compound, symmetry, system, theory, remark, result
the reaction Al(iPr-amd)Cl* → AlCl* + iPr-amd* on Al/Ni-terminated NiAl(110), -, "iPr-amd: N,N'-diisopropylacetamidinate", rev-vdW-DF2, this method puts whole depositions too far uphill, reaction energy (each species adsorbed separately) 0.61 eV
a-InGaZnO4 (cooling rate 270 K/ps), -, "In atom (bonded to 6 O; 3.25 Å from the defect) at an O vacancy (charge 0; the missing O was bonded to 1 In and 2 Zn; nearest metals Zn at 1.4 Å, In at 1.7 Å, Zn at 1.8 Å, In at 3.2 Å and Zn at 3.5 Å)", r²SCAN, not checked against measurements; a learned potential made the glass; the structure isn't a minimum in HSE06; with the core hole its sign may differ, initial-state In 1s binding-energy shift (relative to its element's mean in the defect-free film) 0.34 eV; initial-state In 1s binding-energy shift (relative to the same atom without the defect) -0.20 eV
Al7BN8, Cm, "Zn on B's site, an ordered alloy", HSE, not checked against measurements, emission width at 300 K (electron capture at charge 0) 0.55 eV
OCH2CF3⁺ (rearranged structure) + ZnCl⁻ ion-pair channel of electron collisions with ZnCl(OCH2CF3) in the gas phase, -, -, B2GP-PLYP-D3(BJ)//ωB97X-D3(BJ), not checked against measurements, thermochemical threshold energy at 0 K 9.45 eV
reaction between adsorbed CH and one oxygen adatom giving adsorbed OH and a carbon adatom on the (111) face of nickel, -, -, harmonic transition-state theory on optB88-vdW//rev-vdW-DF2, the same calculation in rev-vdW-DF2 missed its lab check on barriers, "log10 of the forward rate constant in s⁻¹ (200 °C, per site at unit coverages) -5.3; log10 of the forward rate constant in s⁻¹ (300 °C, per site at unit coverages) -2.0; log10 of the forward rate constant in s⁻¹ (400 °C, per site at unit coverages) 0.3; log10 of the backward rate constant in s⁻¹ (300 °C, per site at unit coverages) 3.7"
3C-SiC, -, "interstitial N (N_i), neutral, 1 unpaired electron, 1e20 defects/cm³", PBEsol (partly with r2SCAN force constants) + T-matrix and Boltzmann transport, "the same calculation in r2SCAN missed its lab check; leaves out scattering by the defect's spin or reorientation; from a small supercell, whose images affect the defect strongly; rough, as its distortion may be an artifact of one k-point", mean phonon-defect scattering rate (2 THz) 0.99 ns⁻¹; mean phonon-defect scattering rate (3 THz) 9.0 ns⁻¹; mean phonon-defect scattering rate (4 THz) 130 ns⁻¹; mean phonon-defect scattering rate (6 THz) 110 ns⁻¹; mean phonon-defect scattering rate (8 THz) 120 ns⁻¹; mean phonon-defect scattering rate (12 THz) 65 ns⁻¹
elementary step SiH3F* → SiH2F* + H* on the Ru/Si-terminated (110) surface of RuSi in the CsCl structure type, -, -, r2SCAN+rVV10//rev-vdW-DF2, not checked against measurements, reaction energy (each species adsorbed separately) 0.09 eV
a-In–Ga–Zn–O with cation ratio In:Ga:Zn = 1:1:4, -, "Ga atom (bonded to 5 O at 1.87 to 2.04 Å), defect-free, quenched sample 3", LAK on r2SCAN geometries, such values missed their lab check; a learned potential made the glass, quadrupole coupling C_Q of ⁷¹Ga -13.1 MHz
CHCCHCHC* dissociation to CCHCHC* + CH* on NbSi2(10-12)-Si, -, -, harmonic transition-state theory on r2SCAN+rVV10//rev-vdW-DF2, "the same calculation in rev-vdW-DF2 missed its lab check on barriers; the saddle has no imaginary mode on a rigid slab; the barrier may be too low, as DFT didn't follow the whole path", "log10 of the forward rate constant in s⁻¹ (200 °C) -4.4; log10 of the forward rate constant in s⁻¹ (300 °C) -1.3; log10 of the forward rate constant in s⁻¹ (400 °C) 0.8; log10 of the backward rate constant in s⁻¹ (300 °C, per site at unit coverages) -6.0"
Li2Rh3B2, "Pbam, orthorhombic", "r2SCAN structure, axes c < a < b", r²SCAN, -, ballistic conductance per area (across the (111) plane) 0.364 ×10¹⁵ S/m²
Ga2O3, "C2/m, monoclinic", "β-gallia-type structure, axes b < c < a, β = 104°, in tension along [001], other stresses relaxed", r²SCAN, -, "transverse strain (perpendicular to the load and to [010], at 8.1% tensile strain) -6.8 %; transverse strain (perpendicular to the load and to [010], at 8.4% tensile strain) -7.7 %; transverse strain (perpendicular to the load and to [010], at 8.8% tensile strain) -8.5 %; transverse strain (perpendicular to the load and to [010], at 10% tensile strain) -10.9 %"
first activated complex formed when an aqueous OH⁻ ion breaks the silicon–oxygen bond of the SiO2 model compound Si(OH)3-OSiH3, -, "4 further explicit waters, etchant at 1 mol/L, associative path; at this point: Si-O forms and H transfer", B3LYP-D4/C-PCM, -, Si-O distance (bond to the leaving group) 1.664 Å; magnitude of the imaginary frequency 199 cm-1; Si-O distance (forming bond) 2.380 Å; angle between the forming bond and the bond to the leaving group 176 degrees